Compound & Space group & Case & Method & Remark & Result & lab value \\
\hline
Cu$_{8}$O$_{2}$SeS & F$\bar{4}$3m & - & HSE06 & - & computed energy gap 2.47 eV & - \\
YSc$_{5}$N$_{6}$ & C2/m & (100)-oriented surface, 14.6-Å-thick slab & PBE & - & ionization potential (IP) 3.35 eV & - \\
Sc$_{2}$GaN$_{3}$ & P$\bar{1}$ & hafnium-on-scandium substitution (site 3 of 3), 1 out of 8 & MACE-MPA-0 (machine-learned potential) & - & ΔE$_{sub}$ 0.03 eV & - \\
SnGeBi$_{4}$Te$_{8}$ & C2/m & sheet, layer number N = 1 & rev-vdW-DF2 & - & directional harmonic mean hole mass ⟨1/m$_{h}$*⟩⁻¹ 0.636 mₑ & - \\
HfSnS$_{4}$ & C2/m & - & MACE-MPA-0 (machine-learned potential) & doubtful: it includes the strain energy of another functional's geometry & heat of formation -0.93 eV/atom & - \\
SnPt$_{2}$S$_{6}$ & C2/m & - & PET-OMAD-S+D3(BJ) (machine-learned potential) & doubtful: it relaxed to a cell whose proportions differ from the given one's by over 8% & cell volume per atom 18.4 Å^3/atom & - \\
layered LiTiO2 & R-3m & - & r2SCAN & - & electronic DOS in a window of about ±0.2 eV centered on the Fermi energy 0.424 states/eV per atom; Fermi-surface average of v$_{F}$ 3.615 10⁵ m/s & - \\
VPtSi & F$\bar{4}$3m & - & PBEsol & - & electronic DOS in a window of about ±0.4 eV centered on the Fermi energy 0.891 states/eV per atom; spin polarization around the Fermi energy 79.18 %; maximum site-projected spin moment 0.975 μ_B & - \\
PdNiGe2 & Pmn21 & (100) surface, 7.0 Å film & LDA & doubtful: it includes the strain energy of another functional's geometry & γ$_{surf}$ 1.59 J m⁻² & - \\
TlIn & R$\bar{3}$m & (11$\bar{2}$0)-oriented surface, 5.2-Å-thick slab & revPBE & - & electronic DOS in a window of about ±0.2 eV centered on the Fermi energy 0.624 states/eV per atom & - \\
wurtzite AlN & P6$_{3}$mc & (10$\bar{1}$0)-oriented surface, 8.1-Å-thick slab & PBE+D4 & - & electron affinity χ 2.99 eV & AlN (P63mc): electron affinity = 1.9 eV \\
W$_{2}$MoReSe$_{7}$S & - & sheet & r2SCAN & doubtful: it includes the strain energy of another functional's geometry & heat of formation -0.52 eV/atom & - \\
ZrSiN$_{2}$F$_{2}$ & Fdd2 & - & PBEsol & - & heat of formation -1.99 eV/atom & - \\
ordered PtS$_{0.25}$Se$_{1.75}$ & Pm & indium-on-platinum substitution (site 3 of 3), 1 out of 8 & PBEsol & doubtful: it includes the strain energy of another functional's geometry & ΔE$_{sub}$ -0.02 eV & - \\
Pa & Fm$\bar{3}$m & - & r2SCAN & - & cell length a 4.651 Å & - \\
ordered W$_{0.5}$Mo$_{0.5}$ & Cmmm & - & PBEsol & - & heat of formation 0.00 eV/atom & - \\
InAl$_{4}$P$_{3}$As$_{2}$ & Cm & germanium-on-phosphorus substitution (next to 4 Al), 1 out of 9 & WC & doubtful: the moment doesn't fit the electron count, so bands are partly filled on this k-mesh & M$_{tot}$ per cell 0.589 μ_B; maximum site-projected spin moment 0.043 μ_B & - \\
RuNiCu3 & I4mm & - & PBEsol & - & heat of formation 0.17 eV/atom & - \\
Y$_{5}$Ir$_{3}$ & P4/ncc & - & PBEsol & - & electronic DOS in a window of about ±0.4 eV centered on the Fermi energy 0.673 states/eV per atom & - \\
TiO2(B) & C2/m & (110) surface, 10.6 Å film & Buckingham (force field) & - & γ$_{surf}$ 1.15 J m⁻² & TiO2 (rutile, P42/mnm): mean surface energy = 2.2 J/m² (calorimetry) \\
ordered Hf$_{0.8}$Ti$_{0.2}$C & C2/m & (100)-oriented surface, 9.3-Å-thick slab & PBE & - & electronic DOS in a window of about ±0.2 eV centered on the Fermi energy 0.500 states/eV per atom & - \\
W$_{3}$Ge$_{2}$Si$_{4}$ & C2/m & (001)-oriented surface, 18.0-Å-thick slab & rSCAN & - & computed energy gap 0.00 eV & - \\
ordered Mg$_{0.5}$Zn$_{0.5}$O & P$\bar{6}$m2 & (11$\bar{2}$0)-oriented surface, 3.5-Å-thick slab & PBEsol & - & ionization potential (IP) 4.87 eV & - \\
InGa$_{3}$As$_{2}$Sb$_{2}$ & P3m1 & magnesium-on-gallium substitution (site 3 of 3), (0001)-oriented, in-plane biaxial strain of +1.6%, 1 of 12 sites doped & r2SCAN & doubtful & ΔE$_{sub}$ -0.49 eV & - \\